Calculations on Pt₈ZrSn₇ (space group P6̄m2, hexagonal) (long dopant–dopant distance) with DFT (r2SCAN) yield a density of states within about 0.4 eV of the Fermi level of 0.403 states/eV per atom and an interaction energy of the pair (negative for attraction) of 0.472 eV.
With PET-OMat-S (machine-learned potential), we obtain for SrRu2Ge2 (space group I4/mmm) a formation energy of -0.47 eV per atom.
Calculations on ZrTiAu₂In₄ (space group Cmmm, orthorhombic) with vdW-DF2 yield a calculated band gap of 0.00 eV.
With PET-MAD-S 1.6 (machine-learned potential), we obtain for In5N2As2Sb (space group Cm) an elastic Debye temperature of 255.7 K.
Calculations on the neutral Nb self-interstitial in Hf₂Nb₂C₃ (space group P1̄, triclinic) (35-atom supercell) with r2SCAN+SOC yield a density of states within about 0.4 eV of the Fermi level of 0.334 states/eV per atom.
With r2SCAN+D3(BJ), we obtain for an atomically thin sheet of BiTe₂ (space group C2/m, monoclinic) (thickness of 3 layers) a mean distance to the nearest neighbour of 2.851 Å, a height between the outermost atoms of 14.03 Å and a mean spacing of the layers of 5.231 Å.
Calculations on Ir substituting for Au in A15 Ta3Au (space group Pm-3n) (1 in 8) with r2SCAN+SOC yield a substitution energy of -1.83 eV.
With hybrid DFT (HSE06), we obtain for a neutral vacancy on the Pb sublattice in KPbIrH₆ (space group P3m1, trigonal) (72 atoms per supercell, pure elements as reference) (remark: doubtful: it includes the strain energy of another functional's geometry) a formation energy of 2.71 eV.
With optB86b-vdW, we obtain for Ge substituting for P in NiAs-type AlP (space group P63/mmc) (1 in 24) (remark: doubtful: it includes the strain energy of another functional's geometry) a substitution energy of 1.66 eV.
With PET-OMat-S (machine-learned potential), we obtain for TiV5 (space group C2/m) a formation energy of 0.04 eV per atom.
Calculations on an atomically thin sheet of Al₂S₂Se (space group C2/m, monoclinic) (thickness of 4 layers) with DFT-LDA yield a hole mass (harmonic mean over directions) of 0.407 m_e.
With DFT (PBEsol), we obtain for the (110) surface of VSnO4 (space group I41md) (13.9 Å film) a net magnetic moment of 0.12 μB per atom.